{"formula": "UFe8Al4", "sg": "C2/m, #12", "case": "neutral antisite Al on the Fe sublattice (AlFe) (site 1 of 2), 26-atom cell, chemical potentials of the pure elements", "xc": "SevenNet-0 (machine-learned potential)", "defect formation energy [eV]": -0.2}
{"formula": "Ca2Pd3AuSi4", "sg": "P-4m2, #115", "case": "neutral C in an interstitial position (C(i)), 30-atom cell, chemical potentials of the pure elements", "xc": "PET-OMAD-S (machine-learned potential)", "defect formation energy [eV]": 1.9}